Ti₃Se₄S₂ (No. 164) by PBEsol → density ρ 4.86 g/cm^3, total DOS at the Fermi energy 0.30 per eV per atom
CuScAsCl (No. 164) by r2SCAN → density ρ 4.46 g/cm^3, ΔE vs. competing phases 39 meV atom⁻¹, cohesive energy 4.33 eV atom⁻¹
Hg₂Na₃ (No. 136) by r2SCAN → density ρ 5.77 g/cm^3, ΔE vs. competing phases 53 meV atom⁻¹, cohesive energy 1.01 eV atom⁻¹, total DOS at the Fermi energy 0.44 per eV per atom; vs lab value: density = 5.66 g/cm³ (Hg2Na3 type, X-ray density from lattice parameters)
NiScSi₂ (No. 63) by r2SCAN → density ρ 4.51 g/cm^3, ΔE vs. competing phases -11 meV atom⁻¹, cohesive energy 5.28 eV atom⁻¹, total DOS at the Fermi energy 0.36 per eV per atom